DFT results

DFT (r2SCAN) predicts that As1 P1 Rh2 Ti2 (P4̄m2) has an average volume per atom of 16.2 Å³ per atom. DFT (PBEsol) predicts that K1 O3 Ta1 (R3̄) (remark: doubtful: two programs disagree under PBEsol) has a low-frequency dielectric constant of 10.2. Measurements on K1 O3 Ta1 (cubic perovskite, Pm-3m) find a static permittivity of 242. hybrid DFT (HSE06) gives Cu1 La2 (P3̄m1) a ΔEf of 0.06 eV atom⁻¹. DFT (PBEsol) gives N1 Ti1 (P6̄2m) a ρ × λ parallel to the c axis of 5.031 10⁻¹⁶ Ω m². hybrid DFT (HSE06) gives SrSiP2 (I-42d) a ΔEf of -0.76 eV atom⁻¹. optB88-vdW predicts that wurtzite ZnTe (P63mc) (-0.75% biaxial strain in the (10-10) plane) has a strain energy of 0.908 meV atom⁻¹ and a mean in-plane normal stress in the tension-positive convention of -0.637 GPa. rSCAN gives wurtzite InSb (P63mc) (remark: doubtful: the gap is so narrow that the bands may be crossed or inverted) a calculated lowest direct band-gap energy E_dir of 0.029 eV. Experiment gives InSb (sphalerite, F-43m) a band gap of 0.18 eV (at Γ). v2-sregTM predicts that CsCdP (P-6m2) has a hole conductivity effective mass (directional harmonic mean) of 0.215 m₀. PET-OMat-S (machine-learned potential) gives Co1 La1 Y1 (Immm) (under 6 GPa) (remark: without LO-TO splitting) an ω_max(Γ) of 197 cm⁻¹. DFT (PBEsol) predicts that B1 Lu1 O3 (Pmmn) has a density of 6.677 g/cc, a mean NN distance of 1.505 Å, a cell length a of 3.543 Å, a unit-cell parameter b of 5.233 Å, a c lattice constant of 6.272 Å and a ⟨dNN⟩ (Lu site, 12-fold coordination) of 2.662 Å. Measurements on B1 Lu1 O3 (phase not stated) find a density of 6.9 g/cm³. hybrid DFT (HSE06) gives Al1 As1 P1 Sb1 (P4̄m2) a calculated energy band gap of 0.00 eV. PBE0 gives Ba2 Ca2 O1 P2 (I4/mmm) (cell parameters taken from Ba₂Sr₂P₂O) a calculated lowest direct band-gap energy E_dir of 2.073 eV.